Calculated properties

substitutional tin (Sn_Ga) with additional hydrogen near the a-SiO2/a-InGaZnO4 heterointerface, 2.6 angstroms inside the InGaZnO4 (amorphous) from interface 1 by r2SCAN (remark: one site in one model; not checked against measurements) → binding energy of H relative to a free H atom (positive if bound), Fermi level at the VBM of amorphous InGaZnO4 4.28 eV, hydrogen binding energy (positive when bound, relative to the free atom) for a midgap Fermi level in amorphous InGaZnO4 3.52 eV, binding energy Eb referenced to an isolated H atom, positive for a bound state, for the Fermi level at the conduction band minimum of amorphous InGaZnO4 2.77 eV
oxygen vacancy with incorporated hydrogen near the interface between amorphous Al2O3 and the amorphous InGaZnO4 beneath it, 2.0 angstroms inside the Al2O3 (amorphous) from interface 1 by HSE06 (remark: one site in one model; a lower structure may be missing; the passivant doesn't stay bonded at the defect; includes a wider rearrangement of the stack; its depth differs with its charge; not checked against measurements) → binding energy of H relative to a free H atom (positive if bound), Fermi level at the VBM of amorphous InGaZnO4 6.72 eV, hydrogen binding energy (positive when bound, relative to the free atom) for a midgap Fermi level in amorphous InGaZnO4 5.41 eV, binding energy Eb referenced to an isolated H atom, positive for a bound state, for the Fermi level at the conduction band minimum of amorphous InGaZnO4 4.10 eV